DFT results

Within r²SCAN, a Ga atom (neighbours O at 1.84, 1.89, 1.97 and 2.15 Å; H at 1.65 Å; nearest metal In at 3.03 Å; 1.65 Å from the defect) at an O vacancy holding one H (charge -1; as H on metal; the missing O was bonded to 1 In, 1 Ga and 1 Zn; nearest metals Ga at 1.7 Å, Zn at 1.9 Å, Zn at 2.9 Å, In at 3.2 Å and In at 3.6 Å) in a-InGaZnO4 at a low density of 5.24 g/cm³ (remark: such values missed their lab check; a learned potential made the glass; it may ionize in a larger cell; metals trap two of the electrons, and in HSE06 such forms are almost never as stable as charge +1; the sign means little, as η is near 1) is found to have a quadrupole interaction constant C_Q of the ⁷¹Ga nucleus of -11.7 MHz and an EFG asymmetry parameter η of 0.86.
Within LAK on r2SCAN geometries, a Ga atom (bonded to 5 O; 3.14 Å from the defect) at an O vacancy holding two H (charge 0; as two H on metals; the missing O was bonded to 3 Ga; nearest metals Ga at 1.8 Å, Ga at 2.0 Å, Ga at 2.4 Å, Ga at 2.8 Å and Zn at 3.2 Å) in In-Ga-Zn oxide (amorphous, 1:4:1 metal atomic ratio) (remark: such values missed their lab check; a learned potential made the glass) is found to have a quadrupole interaction constant C_Q of the ⁷¹Ga nucleus of 5.3 MHz.
A Ga atom (bonded to 6 O at 1.90 to 2.09 Å) (the higher in coupling of 2 such) in Ga2O3 in the amorphous phase (defect-free, melt-quenched sample 1) was studied in HSE06 on r2SCAN geometries (remark: such values missed their lab check; a learned potential made the glass), where its quadrupole interaction constant C_Q of the ⁷¹Ga nucleus equals 8.1 MHz.
Within HSE06 on r2SCAN geometries, a Ga atom (bonded to 4 O; 2.91 Å from the defect) at an O vacancy holding two H (charge 0; as two H on metals; the missing O was bonded to 2 In and 2 Zn; nearest metals Zn at 1.9 Å, In at 2.2 Å, Zn at 2.5 Å, In at 2.5 Å and Zn at 3.0 Å) in In-Ga-Zn oxide (amorphous, 3:1:1 metal atomic ratio) (remark: such values missed their lab check; a learned potential made the glass) is found to have a quadrupole interaction constant C_Q of the ⁷¹Ga nucleus of -21.5 MHz.
Within HSE06 on r2SCAN geometries, a Ga atom (with a share of the trapped electrons; neighbours O at 1.89, 1.91, 2.04 and 2.10 Å; nearest metal Ga at 2.45 Å; 2.42 Å from the defect) at interstitial H (charge -1; as a hydroxyl; nearest metals Ga at 2.4 Å, Zn at 2.7 Å, Ga at 2.9 Å, In at 3.1 Å and In at 3.2 Å) in amorphous In-Ga-Zn oxide (In:Ga:Zn = 1:3:2) (remark: such values missed their lab check; a learned potential made the glass; metals trap two of the electrons, and in HSE06 such forms are almost never as stable as charge +1; includes a lasting rearrangement of the glass) is found to have a quadrupole interaction constant C_Q of the ⁷¹Ga nucleus of -18.5 MHz and an EFG asymmetry parameter η of 0.75.
A Ga atom (bonded to 4 O; 3.97 Å from the defect) at an O vacancy (charge +2; the missing O was bonded to 2 In and 2 Zn; nearest metals Zn at 1.7 Å, In at 2.6 Å, Ga at 3.0 Å, Zn at 3.1 Å and Zn at 3.2 Å) in In-Ga-Zn oxide (amorphous, 1:1:2 metal atomic ratio) was studied in LAK on r2SCAN geometries (remark: such values missed their lab check; a learned potential made the glass; includes a lasting rearrangement of the glass; the sign means little, as η is near 1), where its quadrupole interaction constant C_Q of the ⁷¹Ga nucleus equals 10.2 MHz.
A Ga atom (bonded to 5 O at 1.85 to 2.09 Å) in amorphous In-Ga-Zn oxide (In:Ga:Zn = 10:1:1) (defect-free, quenched sample 4) was studied in HSE06 on r2SCAN geometries (remark: such values missed their lab check; a learned potential made the glass), where its quadrupole interaction constant C_Q of the ⁷¹Ga nucleus equals 11.7 MHz.
A Ga atom (with a share of the trapped electrons; neighbours O at 1.85, 1.96 and 1.98 Å; nearest metal Zn at 2.46 Å; 2.91 Å from the defect) at an O vacancy holding one H (charge -1; as H on metal; the missing O was bonded to 2 In and 1 Ga; nearest metals In at 1.9 Å, In at 2.1 Å, Ga at 2.9 Å, In at 3.1 Å and Ga at 3.2 Å) in In-Ga-Zn oxide (amorphous, 4:2:3 metal atomic ratio) was studied in r²SCAN (remark: such values missed their lab check; a learned potential made the glass; it may ionize in a larger cell; metals trap two of the electrons, and in HSE06 such forms are almost never as stable as charge +1; includes a lasting rearrangement of the glass), where its quadrupole interaction constant C_Q of the ⁷¹Ga nucleus equals 28.0 MHz and its EFG asymmetry parameter η equals 0.61.
Within r²SCAN, a Ga atom (bonded to 4 O; 3.59 Å from the defect) at an O vacancy holding two H (charge 0; as two H on metals; the missing O was bonded to 3 In and 1 Zn; nearest metals In at 2.0 Å, In at 2.2 Å, In at 2.3 Å, Zn at 3.1 Å and Ga at 3.6 Å) in amorphous In-Ga-Zn oxide (In:Ga:Zn = 2:1:1) (remark: such values missed their lab check; a learned potential made the glass) is found to have a quadrupole interaction constant C_Q of the ⁷¹Ga nucleus of -8.3 MHz and an EFG asymmetry parameter η of 0.35.
A Ga atom (bonded to 4 O at 1.81 to 1.87 Å) in In-Ga-Zn oxide (amorphous, 1:1:4 metal atomic ratio) (defect-free, melt-quenched sample 1) was studied in r²SCAN (remark: such values missed their lab check; a learned potential made the glass; the sign means little, as η is near 1), where its quadrupole interaction constant C_Q of the ⁷¹Ga nucleus equals 12.9 MHz and its EFG asymmetry parameter η equals 0.92.
Within r²SCAN, a Ga atom (bonded to 4 O; 3.22 Å from the defect) at interstitial H (charge +1; as a hydroxyl; nearest metals In at 2.6 Å, In at 2.8 Å, In at 2.9 Å, In at 3.0 Å and Ga at 3.1 Å) in In-Ga-Zn oxide (amorphous, 2:2:1 metal atomic ratio) (remark: such values missed their lab check; a learned potential made the glass) is found to have a quadrupole interaction constant C_Q of the ⁷¹Ga nucleus of -15.2 MHz and an EFG asymmetry parameter η of 0.35.
A Ga atom (bonded to 4 O; 3.49 Å from the defect) at an O vacancy holding one H (charge -1; as H on metal; the missing O was bonded to 2 Ga and 1 Zn; nearest metals Ga at 1.3 Å, Ga at 2.0 Å, Zn at 2.1 Å, Ga at 3.1 Å and Ga at 3.3 Å) in amorphous GaZnO_x (Ga/Zn = 2/1) was studied in r²SCAN (remark: such values missed their lab check; a learned potential made the glass; metals trap two of the electrons, and in HSE06 such forms are almost never as stable as charge +1), where its quadrupole interaction constant C_Q of the ⁷¹Ga nucleus equals -9.9 MHz and its EFG asymmetry parameter η equals 0.76.
Within LAK on r2SCAN geometries, a Ga atom (bonded to 5 O; 2.69 Å from the defect) at interstitial H (charge -1; as H on metal; nearest metals Ga at 1.7 Å, Ga at 2.0 Å, Ga at 2.2 Å, Ga at 2.7 Å and Ga at 2.9 Å) in amorphous GaZnO_x (Ga/Zn = 5/1) (remark: such values missed their lab check; a learned potential made the glass; usually not the lowest form at this charge) is found to have a quadrupole interaction constant C_Q of the ⁷¹Ga nucleus of 22.7 MHz.
A Ga atom (bonded to 4 O at 1.83 to 1.99 Å) in In-Ga-Zn oxide (amorphous, 1:3:6 metal atomic ratio) (defect-free, melt-quenched sample 3) was studied in LAK on r2SCAN geometries (remark: such values missed their lab check; a learned potential made the glass), where its quadrupole interaction constant C_Q of the ⁷¹Ga nucleus equals 24.4 MHz.
A Ga atom (bonded to 4 O; 3.19 Å from the defect) at an O vacancy (charge +2; the missing O was bonded to 2 In and 1 Zn; nearest metals Zn at 2.0 Å, In at 2.3 Å, In at 2.6 Å, Ga at 3.2 Å and Zn at 3.3 Å) in In-Ga-Zn oxide (amorphous, 3:1:2 metal atomic ratio) was studied in LAK on r2SCAN geometries (remark: such values missed their lab check; a learned potential made the glass), where its quadrupole interaction constant C_Q of the ⁷¹Ga nucleus equals 8.9 MHz.
Within LAK on r2SCAN geometries, a Ga atom (bonded to 5 O; 2.42 Å from the defect) at interstitial H (charge -1; as a hydroxyl; nearest metals Ga at 2.4 Å, Zn at 2.5 Å, Zn at 2.5 Å, In at 2.6 Å and Ga at 2.8 Å) in In-Ga-Zn oxide (amorphous, 1:2:1 metal atomic ratio) (remark: such values missed their lab check; a learned potential made the glass; metals trap two of the electrons, and in HSE06 such forms are almost never as stable as charge +1) is found to have a quadrupole interaction constant C_Q of the ⁷¹Ga nucleus of -12.5 MHz.
Within LAK on r2SCAN geometries, a Ga atom (bonded to 4 O at 1.82 to 1.91 Å) in In-Ga-Zn oxide (amorphous, 2:3:1 metal atomic ratio) (defect-free, melt-quenched sample 2) (remark: such values missed their lab check; a learned potential made the glass) is found to have a quadrupole interaction constant C_Q of the ⁷¹Ga nucleus of -18.7 MHz.
Within r²SCAN, a Ga atom (bonded to 5 O; to 4 O without the defect; 3.53 Å from the defect) at an O vacancy holding one H (charge +1; as H on metal; the missing O was bonded to 3 In and 1 Ga; nearest metals In at 2.0 Å, In at 2.2 Å, In at 2.3 Å, Ga at 2.9 Å and In at 3.7 Å) in amorphous InGaO_x (In/Ga = 3/1) (remark: such values missed their lab check; a learned potential made the glass) is found to have a quadrupole interaction constant C_Q of the ⁷¹Ga nucleus of -31.3 MHz and an EFG asymmetry parameter η of 0.35.
Within LAK on r2SCAN geometries, a Ga atom (bonded to 4 O; 3.52 Å from the defect) at interstitial H (charge -1; as a hydroxyl; nearest metals Ga at 2.3 Å, In at 2.6 Å, Ga at 2.7 Å, In at 3.0 Å and Ga at 3.5 Å) in amorphous InGaO_x (In/Ga = 2/1) (remark: such values missed their lab check; a learned potential made the glass; it may ionize in a larger cell; metals trap two of the electrons, and in HSE06 such forms are almost never as stable as charge +1; includes a lasting rearrangement of the glass) is found to have a quadrupole interaction constant C_Q of the ⁷¹Ga nucleus of 32.1 MHz.
A Ga atom (bonded to 6 O at 1.88 to 2.30 Å) in In-Ga-Zn oxide (amorphous, 4:1:1 metal atomic ratio) (defect-free, melt-quenched sample 4) was studied in r²SCAN (remark: such values missed their lab check; a learned potential made the glass), where its quadrupole interaction constant C_Q of the ⁷¹Ga nucleus equals -22.1 MHz and its EFG asymmetry parameter η equals 0.34.
Within r²SCAN, a Ga atom (bonded to 5 O; 2.57 Å from the defect) at an O vacancy (charge +2; the missing O was bonded to 1 In and 2 Ga; nearest metals Ga at 2.3 Å, Ga at 2.3 Å, Ga at 2.6 Å, Ga at 2.8 Å and In at 3.1 Å) in amorphous In-Ga oxide (In:Ga = 1:1) (remark: such values missed their lab check; a learned potential made the glass) is found to have a quadrupole interaction constant C_Q of the ⁷¹Ga nucleus of -23.5 MHz and an EFG asymmetry parameter η of 0.81.
A Ga atom (bonded to 4 O; 3.43 Å from the defect) at an O vacancy holding two H (charge 0; as two H on metals; the missing O was bonded to 3 Ga; nearest metals Ga at 2.0 Å, Ga at 2.0 Å, Ga at 2.5 Å, Ga at 3.2 Å and Ga at 3.6 Å) in amorphous InGaO_x (In/Ga = 1/5) was studied in LAK on r2SCAN geometries (remark: such values missed their lab check; a learned potential made the glass; the sign means little, as η is near 1), where its quadrupole interaction constant C_Q of the ⁷¹Ga nucleus equals 6.9 MHz.